{"formula": "Mg2Cd3ZnO6", "sg": "P2/m", "case": "-1.5% strain applied along the [010] axis", "xc": "r2SCAN", "elastic strain energy [meV per atom]": 1.603, "tension-positive uniaxial stress [GPa]": -2.754}
{"formula": "UCoGa5", "sg": "P4/mmm", "case": "+1% uniaxial strain along [001]", "xc": "PET-OMat-S (machine-learned potential)", "elastic strain energy [meV per atom]": 0.755, "tension-positive uniaxial stress [GPa]": 1.373}
{"formula": "ordered GaTe0.375Se0.625", "sg": "P3m1", "case": "biaxially strained by +1.5% in the (0001) plane", "xc": "r²SCAN+D3(BJ)", "elastic strain energy [meV per atom]": 3.790, "half-trace of the in-plane stress tensor (compression negative) [GPa]": 1.601}
{"formula": "TaNb2Mo2W6", "sg": "Cm", "case": "biaxially strained by -3% in the (100) plane", "xc": "SevenNet-0 (machine-learned potential)", "elastic strain energy [meV per atom]": 19.96, "half-trace of the in-plane stress tensor (compression negative) [GPa]": -6.148}
{"formula": "manganese aluminum boride MAB phase", "case": "biaxially strained by +1.2% in the (100) plane", "xc": "HISS", "remark": "doubtful", "elastic strain energy [meV per atom]": 0.066, "half-trace of the in-plane stress tensor (compression negative) [GPa]": 1.176}
{"formula": "Ga2B2P3Sb", "sg": "R3m", "case": "biaxially strained by +4.5% in the (0001) plane", "xc": "PBEsol", "elastic strain energy [meV per atom]": 45.48, "half-trace of the in-plane stress tensor (compression negative) [GPa]": 8.642}
{"formula": "Li2PbSnS2Se2", "sg": "P2", "case": "-0.75% biaxial strain in the (001) plane", "xc": "r2SCAN", "elastic strain energy [meV per atom]": 0.316, "half-trace of the in-plane stress tensor (compression negative) [GPa]": -0.234}
{"formula": "CaSb2RuO6", "sg": "R3", "case": "-3% uniaxial strain along [0001]", "xc": "SevenNet-0 (machine-learned potential)", "elastic strain energy [meV per atom]": 1.472, "tension-positive uniaxial stress [GPa]": -1.076}
{"formula": "trigonal barium disilicide", "sg": "P-3m1", "case": "+0.8% strain applied along the [11-20] axis", "xc": "SevenNet-l3i5 (machine-learned potential)", "elastic strain energy [meV per atom]": 0.199, "tension-positive uniaxial stress [GPa]": 0.301}
{"formula": "Zr3S2Se2Te2", "sg": "P-3m1", "case": "+2% biaxial strain in the (0001) plane, other dimensions held", "xc": "r²SCAN+D3(BJ)", "elastic strain energy [meV per atom]": 7.224, "half-trace of the in-plane stress tensor (compression negative) [GPa]": 2.305}
{"formula": "ordered Hf0.5Ti0.5SnS4", "sg": "C2/m", "case": "ε_biax = +3.6% in the (001) plane, all other strains zero", "xc": "r2SCAN", "elastic strain energy [meV per atom]": 18.86, "half-trace of the in-plane stress tensor (compression negative) [GPa]": 3.545}
{"formula": "Ag3Sn", "sg": "P63/mmc", "case": "+1.6% biaxial strain in the (10-10) plane, other dimensions held", "xc": "PBEsol", "elastic strain energy [meV per atom]": 6.029, "half-trace of the in-plane stress tensor (compression negative) [GPa]": 3.169}